| compound | symmetry | system | functional | result |
|---|---|---|---|---|
| monoclinic tetrafluoroethylene | P21/c, no. 14 | at 2 GPa | vdW-DF3-opt1 | volume 10.7 A^3/atom |
| cubic niobium rhodium germanide (NbRhGe) | F-43m, no. 216 | - | DFT-PBEsol | hole effective mass mh* harmonically averaged over directions 0.403 m₀; polycrystalline shear modulus in the Voigt-Reuss-Hill approximation 74.76 GPa; Hill Young's modulus EH 198.5 GPa; C11 265.1 GPa; C12 155.2 GPa |